Calculated properties

YAgSe2 [P-421m, tetragonal], (001) surface plane, 4.3 Å slab; DFT (PBEsol); electron affinity 3.60 eV
B3PAsSb [Cm, monoclinic], (010) surface plane, 6.8 Å slab; HISS+SOC; ionization energy 6.09 eV
HfSnS2Te2 [Cm, monoclinic], neutral Sn vacancy (next to 4 S and 2 Te), 36 atoms per supercell; r2SCAN meta-GGA; mean outward shift of the defect site's first shell of neighbours 0.144 Å
La2FeIn8 [P4/mmm, tetragonal]; HSE06 hybrid DFT (remark: not the ground state); density of states within about 0.4 eV of the Fermi level 0.394 states/eV per atom; spin polarisation near the Fermi level -10.00 %; largest spin moment on one atom 3.093 μB
MgCd3Zn2Te5S [Cm]; DFT-LDA (remark: doubtful: it includes the strain energy of another functional's geometry); energy of mixing from MgCd3Zn2S6 and MgCd3Zn2Te6 in the Cm structure 38.33 meV/atom
Fe2CoNi2 [R-3m]; DFT (PBEsol); energy of formation 0.03 eV/atom
Ti4CoCu3 [I4mm, tetragonal], (100) surface plane, 6.4 Å slab; DFT-LDA (remark: doubtful: it includes the strain energy of another functional's geometry); surface energy 2.07 J/m2
Rh5Pt2 [I4/mmm, tetragonal]; DFT (PBEsol); lowest optical phonon at the zone centre (negative if imaginary) 68.36 cm⁻¹
CsKMgPb [Ama2, orthorhombic], Na on the K site, 1-in-8 replacement; r2SCAN meta-GGA; substitution energy 0.32 eV
In2AlPAs2 [P3m1, trigonal], Si on the As site (site 3 of 4), 1-in-16 replacement; TPSSh (remark: doubtful: a missing or small moment may come from starting with too little spin, or none); net spin moment of the cell 0.000 μB; largest spin moment on one atom 0.000 μB
KHBr2 [I4/mcm, tetragonal], (100) surface plane, 3.6 Å slab; DFT (PBEsol); surface energy 0.13 J/m2
HfZrNbN3 [P-6m2, hexagonal], Ti on the Hf site, 1-in-8 replacement; r2SCAN meta-GGA; density of states within about 0.4 eV of the Fermi level 0.238 states/eV per atom